Computed values

a-SiO2 (4.1 OH/nm²), reaction Al(iBu)3 → AlC8H18* + C4H9* (Al(iBu)3 = triisobutylaluminium), at a gas pressure of 10 Pa, in a 1.45 nm² simulation cell | transition-state theory on ωB97M-V//r2SCAN+rVV10 (remark: r2SCAN+rVV10 missed its lab check on sticking probabilities; one patch of a glass that a learned potential made; the product can fall back, so it assumes a further step that takes 1 s; the slab has a lower form; with estimated vibrations) | base-10 logarithm of the per-site net rate in s⁻¹ at 150 °C, assuming no competing reactions -2.7 | base-10 logarithm of the per-site net rate in s⁻¹ at 250 °C, assuming no competing reactions -1.5 | base-10 logarithm of the per-site net rate in s⁻¹ at 350 °C, assuming no competing reactions -1.9 | base-10 logarithm of the per-site net rate in s⁻¹ at 450 °C, assuming no competing reactions -2.6